Task: estimate the GGA-PBEsol result for Pb<sub>2</sub>Cd<sub>6</sub>Se<sub>4</sub>Te<sub>3</sub>S (No. 42) (remark: doubtful: the cell and its end members may not have kept one structure).
Answer: energy of mixing ΔE<sub>mix</sub> (reference states: PbCd<sub>3</sub>Se<sub>2</sub>Te<sub>2</sub> and PbCd<sub>3</sub>Se<sub>2</sub>S<sub>2</sub>, both in space group Pmm2) -3.747 meV atom⁻¹